## thermal ALD of NiSi on Ni/Si-terminated NiSi(111) from Ni(dmap)2, then SiH2Cl2, doses: 10 Pa for 2 s then 100 Pa for 10 s, with 5 s purges, dmap: 1-dimethylamino-2-propoxide
a mean-field microkinetic model on rev-vdW-DF2 (worse than guessing on published processes) results
remark: this model missed its lab check; the precursor already loosens a ligand as it lands; the model has no sink for the precursor's carbon, so any that stays limits growth; saturation is unsure, as dense layers rebuild the surface; no growth of NiSi, with solid SiO2 favoured; that may be false, as this functional puts deposition too far uphill; not yet steady
net number of Ni atoms deposited per unit area per cycle at 400 °C: 0.018 atoms/nm²
net number of Si atoms deposited per unit area per cycle at 400 °C: 0.0091 atoms/nm²

## thermal ALD of NiSi$_{2}$ on its own Si-terminated (111) face with [NiCl$_{2}$(tmeda)] in the first half-cycle and Si$_{3}$H$_{8}$ in the second, doses: 10 Pa for 2 s then 100 Pa for 10 s, with 5 s purges, tmeda: tetramethylethylenediamine
a mean-field microkinetic model on optB88-vdW//rev-vdW-DF2 (worse than guessing on published processes) results
remark: this model missed its lab check; growth from the precursor alone may be false; the model has no sink for the precursor's carbon, so any that stays limits growth; some by-products' volatility is assumed; saturation is unsure, as dense layers rebuild the surface; self-limited growth; the amount may depend on the film's assumed reach
net number of Ni atoms deposited per unit area per cycle at 200 °C: 17 atoms/nm²
net number of Si atoms deposited per unit area per cycle at 200 °C: 33 atoms/nm²
net number of Ni atoms deposited per unit area per cycle at 300 °C: 22 atoms/nm²
net number of Si atoms deposited per unit area per cycle at 300 °C: 45 atoms/nm²
net number of Ni atoms deposited per unit area per cycle at 400 °C: 30 atoms/nm²
net number of Si atoms deposited per unit area per cycle at 400 °C: 59 atoms/nm²

## thermal ALD of Ni2Si on Ni-terminated δ-Ni2Si(100) (axes b < a < c) from NiCp(NO), then Si2Cl6, then H2, doses: 10 Pa for 2 s then 100 Pa for 10 s then 100 Pa for 10 s, with 5 s purges
a mean-field microkinetic model on rev-vdW-DF2 (worse than guessing on published processes) results
remark: this model missed its lab check; the precursor already loosens a ligand as it lands; the model has no sink for the precursor's carbon, so any that stays limits growth; self-limited growth; the amount may depend on the film's assumed reach
net number of Ni atoms deposited per unit area per cycle at 200 °C: 2.7 atoms/nm²
net number of Si atoms deposited per unit area per cycle at 200 °C: 1.3 atoms/nm²